First-principles data

Q: What does HSE06+D3 give for Cu$_{2}$HgGeTe$_{4}$ (I$\bar{4}$2m, #121)?
A: The ΔE$_{f}$ is -0.15 eV per atom.